## Ga2NAs(11-20) [P3m1, No. 156], 5.4 Å slab
PBEsol+D3(BJ) results
electron affinity: 4.50 eV

## GeSi2N4(010) [P2_1/m, No. 11], 4.5 Å slab
HSE06@PBE results
electron affinity: 4.86 eV

## Hg4ZnSeTe4 [R3m], (11-20) surface, 6.7 Å film
r²SCAN results
electron affinity: 4.07 eV

## ordered AlP0.25As0.75(010) [Cm, No. 8], 7.9 Å slab
PBE0@PBE results
electron affinity: 3.20 eV

## B1 GaN(001), 10.7 Å slab
HSE06 results
electron affinity: 4.41 eV
measured: GaN (P63mc): electron affinity 4.11 eV (n-type)

## In2TeSe [Cm], sheet, 1 layer
PBE+D3(BJ) results
remark: doubtful
electron affinity: 4.14 eV

## scheelite-type VLuO4(001), 5.5 Å slab
PBEsol results
electron affinity: 4.49 eV

## Bi2Sb2Se3Te3 [Pm, No. 6], free-standing 2D crystal, layer count 2
r2SCAN+rVV10 results
remark: doubtful
electron affinity: 4.70 eV

## ordered Ge0.5Si0.5O2(010) [Cmmm, No. 65], 15.3 Å slab
PBE0@PBE results
electron affinity: 4.49 eV

## MgO(001) [Fm-3m, No. 225], 6.3 Å slab
LDA results
electron affinity: 1.49 eV
measured: MgO (Fm-3m): electron affinity 1 eV

## Ga2InN3(100) [Cmc2_1, No. 36], 14.9 Å slab
HSE06@PBE results
electron affinity: 4.57 eV

## α-PbF2(010), 3.9 Å slab
LAK results
electron affinity: 1.94 eV

## WMoS4 [Cm], sheet, 2 layers
LDA results
remark: doubtful
electron affinity: 4.42 eV

## ordered InP0.5Sb0.5(11-20) [P3m1, No. 156], 6.7 Å slab
r²SCAN results
electron affinity: 4.29 eV

## SnGeSi [Cm], (010) surface, 6.3 Å film, hydrogen-capped
PBEsol results
electron affinity: 3.27 eV

## W3S4Se2 [Cm, No. 8], free-standing 2D crystal, 1-layer-thick film
PBE results
remark: doubtful
electron affinity: 3.89 eV